Calculated properties

Compound & Space group & Theory & Strongest infrared line [cm-1] & Strongest infrared line's intensity [km/mol] & Total infrared intensity [km/mol] & Highest polar longitudinal frequency [cm-1] \\
\hline
MgSb2F12 & C2 & r²SCAN+rVV10 and r²SCAN & 589 & 538 & 3040 & 733 \\
LiUO$_{3}$ & R3c & r²SCAN+U and HSE06 & 440 & 1790 & 6190 & 742 \\
NaClO2·3H2O & P-1 & r²SCAN+rVV10 and r²SCAN & 3333 & 1557 & 9335 & 3641 \\
Ba$_{2}$Mn(OH)$_{6}$ & P2$_{1}$/c & r²SCAN+U and HSE06 & 3715 & 610 & 6567 & 3724 \\
YGG (YGG) & - & r²SCAN & 324 & 4911 & 13957 & 717 \\
topaz (Al$_{2}$SiO$_{4}$F$_{2}$) & - & r²SCAN & 865 & 798 & 6080 & 1052 \\
Rb$_{2}$GeSi$_{3}$O$_{9}$ & P6$_{3}$/m & r²SCAN & 963 & 3113 & 10433 & 1146 \\
CuTi$_{2}$O$_{5}$ & C2/c & r²SCAN and HSE06 & 428 & 2133 & 12695 & 933 \\